Simulation summary

According to r²SCAN+rVV10, MgGa2SnAs4 (I-42m) has a K/G of 1.94, a speed of longitudinal sound waves of 4.70 km s⁻¹, a S-wave velocity V_S of 2.60 km s⁻¹, a mean sound velocity v_m of 2.90 km s⁻¹, a θ_D of 296 K and a κ_L,min of 0.65 W/(m K).
According to r²SCAN+U, Ba4NiO6 (R-3c) has a magnitude of the O quadrupole coupling constant of 8.11 MHz and an O NQR frequency ν_NQR (highest line) of 2.42 MHz.
At the DFT-r2SCAN level, Sc5CoBi2 (Pbam) shows a ΔH_f of -0.54 eV/atom.
According to DFT-r2SCAN, LuHS (P-6m2) has a Bader volume averaged over Lu sites of 12.7 Å^3, a Bader volume averaged over H sites of 6.5 Å^3 and a Bader volume averaged over S sites of 22.7 Å^3.
At the r²SCAN+U level, K2Fe(SO4)2·6H2O (P21/c) shows a spontaneous magnetization of 0.14 T.
According to DFT-r2SCAN, Pd6Cu5Si (Cmmm) has a 4d orbital population per Pd atom (occupied states) of 9.4, a mean energy of the filled palladium 4d states measured from the Fermi level of -3.29 eV, a 3d orbital population per Cu atom (occupied states) of 9.8, a mean energy of the filled copper 3d states measured from the Fermi level of -2.31 eV, a 3p orbital population per Si atom (occupied states) of 2.7 and a mean energy of the filled silicon 3p states measured from the Fermi level of -4.89 eV.
At the DFT-r2SCAN level, Zr4AlN2 (Cmcm) shows an atomic volume of 15.8 Å³ per atom.
According to DFT-r2SCAN, LaAcCuS4 (P21/m) has a bandgap calculated with spin–orbit coupling (SOC) of 0.00 eV.
According to DFT-r2SCAN, LaCo2Cu (R-3m) has a DOS at the Fermi level of 0.75 per eV per atom.
At the DFT-r2SCAN level, La3CmO7 (Cmcm) shows a hole eff. mass (c direction) of 0.85 m_e, a hole effective mass along the b axis of 2.2 m_e and a hole effective mass along the a axis of 4.2 m_e.
At the DFT-r2SCAN level, Au7Zn2Al2 (Imm2) shows a CIE 1976 lightness of 88, an a* of 0.00, a b* (CIELAB color) of 1 and a chroma C* of 1.
At the DFT-r2SCAN level, YV4Fe8 (I4/mmm) shows a ρλ figure of merit along the worst transport axis of 24.8 ×10⁻¹⁶ Ω m² and a transport spin polarisation of 55 %.
At the DFT-r2SCAN level, Rh2CrAl (Fm-3m) shows an atomic volume of 13.6 Å³ per atom.
According to r²SCAN+rVV10, C20H20N2O8Zn (P-1) has an atomic volume of 8.7 Å³ per atom.
According to DFT-r2SCAN, Sc6GeSe2S3 (C2/m) has a shear modulus of 58.7 GPa, an elastic modulus of 145 GPa, a negative ratio of transverse to axial strain of 0.24, a density ρ of 4.32 g/cm3, a bulk modulus under hydrostatic loading of 92.8 GPa and a universal anisotropy index A^U of 0.60.
According to DFT-r2SCAN, Na2ZnBe2O4 (C2/m) has a calculated lowest direct bandgap of 3.09 eV.
At the DFT-r2SCAN level, Sc5InSi2 (I4/mcm) shows a bulk modulus B_0 of 79 GPa.
According to DFT-r2SCAN, ErCmS3 (Cmcm) has a shortest Er–S bond length of 2.64 angstrom and a minimum Cm–S interatomic distance of 2.75 angstrom.
According to DFT-r2SCAN, Li7Sn3 (P21/m) has a C11 of 59.6 GPa, a C12 of 19.8 GPa, a C13 of 17.6 GPa, a C22 of 79.3 GPa, a C23 of -7.0 GPa and a C33 of 88.0 GPa.
According to DFT-r2SCAN, BaAg3Si (P4/nmm) has a bulk modulus B_0 of 62 GPa.
According to DFT-r2SCAN, Ti6Co5Pt (Immm) has a local magnetic moment on Pt of 0.14 Bohr magnetons.
At the DFT-r2SCAN level, Ac2MnNpO8 (P-1) shows an E(VB) − E(VB−1) in the spin channel of the valence-band maximum of 0.06 eV.
According to DFT-r2SCAN, Sr3Pt3Ga8 (Immm) has a ρλ figure of merit along the worst transport axis of 34.1 ×10⁻¹⁶ Ω m².
According to DFT-r2SCAN, MgCoNi (Imma) has a width of the hyperbolic region of 0.00 eV and an absorptive part ε_2 of the interband dielectric function averaged from 800 to 2500 nm of 41.
At the DFT-r2SCAN level, SrLa2In9 (P4/mmm) (remark: metallic, and in good metals electrons carry most of the heat) shows a K/G of 1.74, a speed of longitudinal sound waves of 3.47 km s⁻¹, a S-wave velocity V_S of 1.98 km s⁻¹, a mean sound velocity v_m of 2.20 km s⁻¹, a θ_D of 217 K and a κ_L,min of 0.46 W/(m K).
According to r²SCAN+rVV10, Fr2PtP2 (Cmcm) has a 5d orbital population per Pt atom (occupied states) of 9.0, a platinum 5d band centre (filled states only, valence band top at zero) of -2.73 eV, a 3p orbital population per P atom (occupied states) of 3.9 and a phosphorus 3p band centre (filled states only, valence band top at zero) of -3.00 eV.
At the r²SCAN+U level, Ba2FeTiO6 (Fm-3m) shows an electron DOS effective mass of 4.1 m_e, an effective density of states in the conduction band at room temperature of 2.1e+20 cm⁻³, an energy difference from the first conduction band to the next with the same spin of 0.00 eV, an absolute energy difference between the majority- and minority-spin conduction band edges of 0.96 eV, a m_h of 2.3 m_e and a m_h* (DOS) of 3.6 m_e.
At the r²SCAN+SOC level, V2CoRhGe2 (Pm) shows a VB spin splitting of 0.00 meV and a magnitude of the conduction-band spin splitting of 0.00 meV.
According to DFT-r2SCAN, MoCoB (Pnma) has an ε_2 at 3 eV excluding the intraband (Drude) term of 23 and an ε_2 at 5 eV excluding the intraband (Drude) term of 14.
According to r²SCAN+rVV10, RbAs2S4 (P-1) has a ΔH_f of -0.51 eV/atom.
At the r²SCAN+rVV10 level, RbPuSiSe4 (P-1) shows a calculated lowest direct bandgap of 0.77 eV and a bandgap calculated with spin–orbit coupling (SOC) of 0.61 eV.
According to r²SCAN+rVV10, Sr2Pd3Bi4 (I4/mmm) has a Drude plasma energy ħΩ_p of 3.62 eV, a square root of the mean-square Fermi velocity of 5.79 ×10⁵ m/s, a ρλ of 23.6 ×10⁻¹⁶ Ω m², a lowest plasma frequency ω_p of 1.03 eV, a maximum plasma energy ħω_p of 4.37 eV and a ρλ along the most favorable axis of 16.3 ×10⁻¹⁶ Ω m².